At the ωB97M-V//r2SCAN+rVV10 level, iPrOH adsorbed on chlorinated rutile TiO2(110), with 2.6 terminal Cl and 2.6 bridging Cl per nm² (not dissociated, surface concentration 0.87E14 cm-2) (remark: not checked against measurements; depends on the slab's thickness) shows an adsorption energy (negative if bound) of -1.72 eV.